B1-phase GaN with Cr occupying 16.7% of cation sites, zero pressure, one Ga₄₀Cr₈N₄₈ SQS
functional: DFT (LDA)
remark: the same calculation in r2SCAN+rVV10 missed its lab check; an electronic state is unsure
relative energy with respect to the wurtzite phase: 545.9 meV per formula unit

bare Cu(110), ordered monolayer of the amine C4H11N (R-NH2 → RNH2*, R = butyl), 5.58 molecules per nm², 1 per cell
functional: rev-vdW-DF2
remark: not checked against measurements; a thicker slab binds a little more weakly
average reaction energy per adsorbate (uncoated surface and gas as reference, negative = favourable): -0.99 eV
area-normalized reaction energy with respect to the uncoated substrate and the vapor (negative values favorable): -5.5 eV/nm²